First-principles data

Q: What does harmonic transition-state theory on r²SCAN+rVV10//rev-vdW-DF2 give for CH3C(CH3)OH* → CH3C(CH2)OH* + H* on Ru(0001) (remark: the same calculation in rev-vdW-DF2 missed its lab check on barriers)?
A: The log10(k1/s⁻¹), forward step, T = 200 °C is 8.9, the log10(k1/s⁻¹), forward step, T = 300 °C is 9.6, the log10(k1/s⁻¹), forward step, T = 400 °C is 10.2 and the log₁₀(k_−1/s⁻¹), reverse step, per site with θ = 1 for each reacting adsorbate, T = 300 °C is 3.1.

Q: What does harmonic transition-state theory on optB88-vdW//rev-vdW-DF2 give for the surface reaction between MoO2F2* and SiH3* giving MoO2F* and SiH3F* on molybdenum (110) (remark: the same calculation in rev-vdW-DF2 missed its lab check on barriers; only an estimate, as no saddle converged)?
A: The lg(kf/s⁻¹) at 200 °C, site-normalised, unit coverages is 6.4, the lg(kf/s⁻¹) at 300 °C, site-normalised, unit coverages is 7.5, the lg(kf/s⁻¹) at 400 °C, site-normalised, unit coverages is 8.3 and the log₁₀(k_−1/s⁻¹), reverse step, per site with θ = 1 for each reacting adsorbate, T = 300 °C is 3.9.